Zn$_3$Pd$_4$Ti(001) surface [P2$_1$/m, monoclinic] was studied in PET-MAD, on structures that it relaxed and DFT didn't (remark: on (001), C next to Pd, O to Pd and Zn), where its machine-learned force field (MLFF) energy of side-by-side CO$_2$ dissociation products at MLFF-optimized geometries equals 0.43 eV.